Computed values

- TS(WOF4 + SiHCl3 → WO(SiCl3)F3 + HF, gas-phase silylation), along the singlet reaction coordinate: ωB97X-V imaginary frequency magnitude 1152 cm^-1, d(W–H) of the additional bond between the reactants 2.00 Å, Mayer bond index of the additional W–H bond joining the two reactants 0.19, sum of Hirshfeld atomic charges Σq over the fragment from reactant 1 -0.08 e
- the transition state of the gas-phase ligand exchange WO(C2H5)F3 + Zn(C2H5)2 → WO(C2H5)2F2 + Zn(C2H5)F, singlet path: ωB97X-D3(BJ) imaginary frequency magnitude 53 cm^-1, sum of Hirshfeld atomic charges Σq over the fragment from reactant 1 0.01 e
- transition state of the gas-phase silylation Ir(EtCp)(CO)2 + SiH4 → Ir(SiH3)(CO)2 + EtCpH, singlet path, step 1 of 2; EtCpH: 1-ethylcyclopentadiene: ωB97X-D3(BJ) imaginary frequency magnitude 104 cm^-1, d(Ir–H) of the additional bond between the reactants 1.88 Å, Mayer bond index of the additional Ir–H bond joining the two reactants 0.18, sum of Hirshfeld atomic charges Σq over the fragment from reactant 1 0.01 e
- gas-phase Al(CH3)2Cl + NH2 → Al(CH2)(CH3)Cl + NH3 abstraction transition state, doublet-state reaction: ωB97X-D3(BJ) imaginary frequency magnitude 1350 cm^-1, d(Al–N) of the additional bond between the reactants 1.91 Å, Mayer bond index of the additional Al–N bond joining the two reactants 0.77, sum of Hirshfeld atomic charges Σq over the fragment from reactant 1 0.05 e, Nα − Nβ on the first reactant fragment 0.89